Computed values

Within r2SCAN+U, Sr2SmCu2TaO8 [P4/mmm] is found to have a 2p orbital population per O atom (occupied states) of 5.1 and a VBM-referenced center of mass of the occupied O 2p partial DOS of -2.71 eV.
Within r2SCAN+rVV10, monoclinic Tl2In3I5 [C2/m, No. 12] is found to have a 5p orbital population per I atom (occupied states) of 5.2 and a VBM-referenced center of mass of the occupied I 5p partial DOS of -2.60 eV.
Within r2SCAN meta-GGA, tetragonal Ba2IrPt3Ge4 [P-4m2, No. 115] is found to have a net spin moment of 0.0 μB/atom.
cubic VMn2Fe [F-43m, No. 216] was studied in r2SCAN meta-GGA, where its bulk modulus B equals 79 GPa.